Simulation summary

Calculations on ZrSc2Ru3P3 (space group Amm2) with PBE yield a ρ of 7.026 g/cm³, an average nearest-neighbor distance ⟨d$_{NN}$⟩ of 2.537 angstrom, an a-axis length of 3.689 angstrom, a b-axis length of 11.29 angstrom, a lattice parameter c of 6.554 angstrom and an average distance d$_{avg}$ from Sc to the 11 nearest atoms of 2.840 angstrom.